When Rb3HoEr2O6 [C2/m] is calculated with r2SCAN meta-GGA (remark: 4f levels left out), the calculated band gap is 4.13 eV.

We ran HSE06 hybrid DFT on C12H25NO13 [P1] and found that its calculated band gap is 6.32 eV.

When TlNiRhCl6 [P312] is calculated with HSE06 hybrid DFT, the calculated band gap is 3.12 eV.

When Hf2Ag3In2 [C2/m] is calculated with r2SCAN meta-GGA, the calculated band gap is 0.00 eV.

We ran r2SCAN meta-GGA on TiMn2As4 [C2/m] and found that its calculated band gap is 0.00 eV.

When bismuth oxysulfide (Bi2O2S) [C2/c] is calculated with r2SCAN meta-GGA, the calculated band gap is 1.70 eV.

We ran HSE06 hybrid DFT on RaTl2Po2 [R-3m] and found that its calculated band gap is 1.68 eV.

We ran HSE06 hybrid DFT on Al3CrS6 [R3] and found that its calculated band gap is 2.92 eV.

When C12H17MnN3 [P-1] is calculated with HSE06 hybrid DFT, the calculated band gap is 4.08 eV.

We ran HSE06 hybrid DFT on LaBiO2Cl2 [P4mm] and found that its calculated band gap is 3.54 eV.

When Ba3(PO4)2 [R-3m] is calculated with GW (G0W0 from r2SCAN), the calculated band gap is 8.28 eV.

When NiRh4Ge2 [R-3m] is calculated with HSE06 hybrid DFT, the calculated band gap is 0.00 eV.

We ran r2SCAN meta-GGA on La4NiS7 [C2/m] and found that its calculated band gap is 0.00 eV.

When C8H10F3N3O3 [P-1] is calculated with HSE06 hybrid DFT, the calculated band gap is 4.46 eV.

When CaPt2AlSi [I-4m2] is calculated with r2SCAN meta-GGA, the calculated band gap is 0.00 eV.

We ran r2SCAN+rVV10 on La4MnSe7 [Cm] and found that its calculated band gap is 1.09 eV.

We ran r2SCAN meta-GGA on KCuO [I4/mmm] and found that its calculated band gap is 1.60 eV.

We ran HSE06 hybrid DFT on CsNa5Au2 [Immm] and found that its calculated band gap is 0.00 eV.

When MnCrVO4 [Imma] is calculated with HSE06 hybrid DFT, the calculated band gap is 2.64 eV.

When tin(IV) sulfite (Sn(SO3)2) [P2_1/c] is calculated with HSE06 hybrid DFT, the calculated band gap is 4.38 eV.

When Mn2Ni3Ir3 [Pmmm] is calculated with r2SCAN meta-GGA, the calculated band gap is 0.00 eV.

We ran HSE06 hybrid DFT on La8SiSe4S3 [R-3m] and found that its calculated band gap is 0.00 eV.

When CsPbNiF6 [P312] is calculated with HSE06 hybrid DFT, the calculated band gap is 1.19 eV.

We ran HSE06 hybrid DFT on C10H14F6N2O4V2 [P-1] and found that its calculated band gap is 2.54 eV.